Q: What does r2SCAN give for gallium-site lithium (Li_Ga) in β-Ga2O3 (C2/m, No. 12) (4-fold O-coordinated Ga site, mean distance 1.84 Å, total magnetic moment 2 μB for q = 0 and 1 μB for q = -1) (remark: the host also self-traps holes; such energies were too low in their lab check)?
A: The vertical absorption energy for exciting a valence band electron to the defect at charge 0 is 1.44 eV.

Task: estimate the rev-vdW-DF2 result for the reaction Ru(EtCp)(dmpd)* + H* → Ru(dmpd)* + EtCpH* on Ru(0001) (EtCpH: 1-ethylcyclopentadiene, dmpd: 2,4-dimethylpentadienyl) (remark: this method puts whole depositions too far uphill; an adsorbed state has a lower form, perhaps behind a barrier).
Answer: ΔE_rxn (species adsorbed separately) -1.75 eV

Q: What does r2SCAN+rVV10 give for a Si(100)-(2×1) slab with one H per dimer atom, after 3.4 HF molecules per nm² are adsorbed (1.18 nm² slab cell) (remark: a rebuilt layer, which a real surface needn't reach; from a provisional projection)?
A: The initial mean ICOHP of intact Si–Si backbonds, surface Si later bonded to 1 added H is -5.47 eV and the mean ICOHP per intact Si–Si back bond in the modified surface, surface Si carrying 1 added H is -5.61 eV.

Task: estimate the r2SCAN+rVV10 result for the etch step (*O)2SiF2 + H2O(g) → (*O)SiF2(OH) + *OH (H2O breaking the Si-O back bond) on α-quartz SiO2(0001) at a coverage of 9.7 F nm⁻² (A_cell = 1.44 nm²) (remark: charges from the smooth valence density).
Answer: total Bader charge of the gas-derived atoms at the transition state -0.04 e and total Bader charge of the gas-derived atoms in the adsorbed product state -0.08 e

Task: estimate the LAK on r2SCAN geometries result for an In atom (with a share of the trapped electrons; neighbours O at 2.28, 2.31, 2.48 and 2.55 Å; nearest metal Zn at 3.18 Å; 3.47 Å from the defect) at interstitial H (charge -1; as a hydroxyl; nearest metals Zn at 2.2 Å, Ga at 2.5 Å, Ga at 2.7 Å, In at 2.8 Å and Ga at 3.0 Å) in amorphous indium gallium zinc oxide with an atomic ratio of In:Ga:Zn = 1:3:2 (remark: such values missed their lab check, which had only other elements; a learned potential made the glass; it may ionize in a larger cell; metals trap two of the electrons, and in HSE06 such forms are almost never as stable as charge +1; includes a lasting rearrangement of the glass).
Answer: ¹¹⁵In nuclear quadrupole coupling constant (C_Q) -232 MHz and EFG tensor asymmetry 0.78

Q: What does B2GP-PLYP-D3(BJ)//ωB97X-D3(BJ) give for gaseous AsFBr (name: bromofluoroarsenic) (remark: not checked against measurements)?
A: The vertical IP is 8.75 eV, the adiabatic ionization energy (AIE) is 8.64 eV and the vertical electron affinity is 1.27 eV.

Q: What does PBEsol (partly with r2SCAN force constants) + T-matrix and Boltzmann transport give for silicon-site aluminum (Al_Si) in 4H-SiC (P63mc, No. 186) (4H structure, h site of the Si sublattice, defect charge -1, 1 × 10^20 defects per cm³, scattering by free carriers omitted, mean over directions) (remark: the same calculation in r2SCAN missed its lab check on dopants that give free carriers)?
A: The κ_L (300 K, defect mass perturbation only) is 425 W/(m·K).

Q: What does PBEsol + Landauer transport give for the W-doped Σ11(332)[1-10] symmetric tilt grain boundary in bcc Mo (taking the place of molybdenum atoms, 1.07 solute atoms per square nanometre) (remark: the same calculation in r2SCAN missed its lab check on pure metals' clean boundaries; the solute hardly binds there; the solute's site lies off the boundary plane; may not be converged)?
A: The additional specific resistance due to the solute is 0.007 fΩ m², the resistance–area product (RA) is 0.892 fΩ m², the mean probability of electron backscattering at the interface is 52.7 % and the ballistic Landauer conductance per unit area is 0.5903 ×10¹⁵ S/m².

Q: What does r2SCAN give for an extra Co atom in hydrogenated amorphous silicon carbonitride (SiCN:H) with 39% H (charge 0, mean over cells' lowest sites) (remark: not checked against measurements; the glass is a bond-switching model)?
A: The heat of solution relative to bulk Co is 1.95 eV and the solution energy referenced to the isolated Co atom is -2.67 eV.

Q: What does harmonic transition-state theory on RPBE//rev-vdW-DF2 give for SiCl(ads) → Cl(ads) + Si(ads) on δ-Ni2Si(100) (Ni-terminated, cell axes b < a < c) (remark: the saddle is mainly another motion than the bond's breaking)?
A: The log10 of the forward rate constant in s⁻¹ at 200 °C is 6.8, the log10 of the forward rate constant in s⁻¹ at 300 °C is 7.8 and the log10 of the forward rate constant in s⁻¹ at 400 °C is 8.4.

Q: What does HSE06 on r2SCAN+rVV10 geometries give for a free-standing ZrO2 slab (parent phase: polar orthorhombic Pca21, orientation: (001), cation layers: 6) (polar axis: c, cell area: 27 Å², HF uptake: 2 per face per cell, face labels: as-cut polarization) (remark: not checked against measurements; the film left that phase as it relaxed, and what it became depends on the search; sensitive to the arrangement of H)?
A: The vacuum level of the positively polarized surface relative to the negatively polarized surface is -0.01 eV.

Task: estimate the BEEF-vdW on rev-vdW-DF2 geometries result for an ordered monolayer of the silanetriol C2H8O3Si (O-H* + R-Si(OH)3 → O-Si(OH)2R* + H2O, R = ethyl) on hydroxylated (0001) surface of α-Al2O3 with a bridging OH coverage of 15.3 per nm² (5.11 molecules/nm², 1 per cell) (remark: this kind of calculation missed its lab check; such changes were mostly too negative; the silanes aren't cross-linked).
Answer: ΔWF upon coating (vacuum-level offset, band bending not included) 1.01 eV